- NaP in #19, C dopant on a P site (CP), site 4a at 0.11 0.56 0.53, in the growth that favours it most: r2SCAN with HSE06 band edges formation energy (charge +3, Fermi level at VBM) 2.72 eV, formation energy (charge +2, Fermi level at VBM) 2.31 eV, formation energy (charge +1, Fermi level at VBM) 2.17 eV, formation energy (charge 0, Fermi level at VBM) 2.62 eV, formation energy (charge -1, Fermi level at VBM) 3.52 eV